First-principles data

According to DFT-r2SCAN, a carbon dopant on a nitrogen site (site 6 of 6) in ordered In$_{0.5}$Al$_{0.5}$N (space group #8) (1-in-18 replacement) has a net spin magnetic moment per cell of 0.998 μ_B and a maximum local spin moment of 0.290 μ_B.

According to DFT-r2SCAN, the (010) face of HfZrNbN$_{3}$ (space group #44) (slab thickness = 9.0 Å) (remark: doubtful) has a DOS within ~0.2 eV of E$_{F}$ of 0.301 states/eV per atom.

At the DFT-PBEsol level, the (110) face of β-zirconium monosilicide (space group #63) (slab thickness = 13.9 Å) shows a work function Φ of 2.80 eV.

According to PET-MAD-S 1.6 (machine-learned potential), a two-dimensional structure of Hf$_{3}$ZrSn$_{4}$Se$_{16}$ has a mixing enthalpy ΔH$_{mix}$ with respect to HfSnSe$_{4}$ and ZrSnSe$_{4}$ in the same 2D structure of -0.303 meV/atom.

At the SevenNet-0+D3(BJ) (machine-learned potential) level, LaSi$_{2}$TaO$_{8}$ (space group #119) (remark: without LO-TO splitting) shows a highest Γ-point phonon frequency of 1034 cm-1.

According to DFT-PBEsol, VTaC2 (space group P4/mmm) has an elastic stiffness c13 of 120.7 GPa, an elastic stiffness c33 of 741.0 GPa, an elastic stiffness c44 of 186.1 GPa, a VRH Poisson's ratio of 0.220, an aggregate compressional wave velocity V$_{P}$ of 7.715 km s⁻¹ and a polycrystalline shear wave velocity of 4.623 km s⁻¹.

According to PET-OMat-S (machine-learned potential), Al$_{6}$CoNi$_{2}$ (space group #162) has a bulk modulus B$_{0}$ of 115 GPa.

At the DFT-PBE level, a fluorine dopant on an oxygen site (next to 2 W) in tungstia (WO$_{3}$) (space group #63) (x_F = 8.33%) shows an a-axis lattice constant of 5.398 Å, a b of 5.398 Å, a unit-cell parameter c of 7.834 Å, an average distance from the dopant site to its 2 nearest neighbors of 2.126 Å and a ΔV$_{atom}$/V$_{atom}$ of -0.776 %.

According to WC, the (010) face of α-HAlO$_{2}$ (slab thickness = 7.1 Å) has an ionisation energy of 6.59 eV.

At the DFT-PBE level, Al4SnGeSi2O14 (space group Cm) (remark: doubtful: the cell and its end members may not have kept one structure) shows an energy of mixing ΔE$_{mix}$ (reference states: Al$_{2}$GeSiO$_{7}$ and Al$_{2}$SnSiO$_{7}$, both in space group Cm) of 8.217 meV/atom.

According to DFT-PBEsol, AuPb4 (space group Ccce) has an a-axis lattice constant of 6.902 Å, a b of 12.07 Å, a unit-cell parameter c of 6.775 Å, a ρ of 12.07 g/cc, a mean distance to the closest neighbouring atom of 2.936 Å and an average distance from Au to its 8 nearest neighbors of 2.967 Å.

At the DFT-PBEsol level, W$_{2}$MoSi$_{6}$ (space group #69) shows a minimum optical phonon frequency ω$_{min}$ at the Γ point (imaginary modes negative) of 138.4 cm-1.

According to DFT (LDA), a neutral germanium-on-molybdenum antisite defect in MoGeSi (space group #107) (27 atoms per supercell, pure elements as reference) (remark: doubtful: it includes the strain energy of another functional's geometry) has an energy of formation of 4.29 eV.

At the PBE0@PBE level, the (001) surface of MgZnO2 (space group I41/amd) (8.5 Å film) shows a conduction band minimum below the vacuum level of 2.43 eV.

According to DFT-r2SCAN, the (110) face of anatase (titanium(IV) oxide) (slab thickness = 6.7 Å) has an ionisation energy of 6.81 eV. Experiment gives TiO2 (anatase, I41/amd) an ionisation energy of 7.3 eV (valence band maximum relative to vacuum).

At the DFT-PBE level, the (11-20) surface of MoP (space group P-6m2) (4.8 Å film) (remark: doubtful: it includes the strain energy of another functional's geometry) shows an E$_{surf}$ of 2.33 J/m^2.

At the DFT-HSE06 level, Sb substituting for Si (site 2 of 2) in GeSi2N4 (space group Cc) (1 in 8) shows a calculated largest E$_{g}$ near the Fermi energy of 1.573 eV, a calculated HOMO-LUMO gap of 0.733 eV and a maximum local spin moment of 0.185 μ_B.

At the PET-MAD-S 1.6 (machine-learned potential) level, a neutral As interstitial in In2Ga2AlAs5 (space group Cm) (30-atom cell, from the pure elements) shows an energy of formation of 2.94 eV.

At the r²SCAN+rVV10 level, a bismuth dopant on a tellurium site (site 3 of 4) in hexagonal GST147 (1-in-21 replacement) shows a calculated HOMO-LUMO gap of 0.000 eV.

According to DFT-PBE, the (001) face of PdNiSi$_{2}$ (space group #11) (slab thickness = 5.8 Å) has a DOS within ~0.2 eV of E$_{F}$ of 0.513 states/eV per atom.

According to DFT (LDA), a (0001)-oriented film of indium metal (In) (≈14 Å thick, In → Al substitution at the outermost In sites) has a work function Φ of 4.27 eV.

At the rSCAN level, stibioclaudetite (SbAsO$_{3}$) (space group #14) (remark: doubtful: it includes the strain energy of another functional's geometry) shows an energy of mixing ΔE$_{mix}$ (reference states: As$_{2}$O$_{3}$ and Sb$_{2}$O$_{3}$, both in space group P21/c) of -19.14 meV/atom.

At the DFT (LDA) level, α-quartz beryllium difluoride (space group #152) (remark: doubtful: it includes the strain energy of another functional's geometry) shows an enthalpy of formation of -3.48 eV/atom. When it is measured, the formation enthalpy is -1026.8 kJ/mol (quartz type, 298 K).

According to PW91, Pd$_{3}$PtHg$_{2}$Te$_{6}$ (space group #12) has a calculated bandgap of 0.00 eV.